Simulation summary

Q: What does PBEsol+DMFT give for TiSe (titanium monoselenide) (P$\bar{6}$m2)?
A: The calculated energy band gap is 0.00 eV.

Task: estimate the vdW-DF3-opt2 result for the hafnium iridium palladium silicide Hf$_{2}$IrPdSi$_{2}$ (P2$_{1}$/c) (2 + 2 superlattice).
Answer: DOS within ~0.4 eV of E$_{F}$ 0.465 states/eV per atom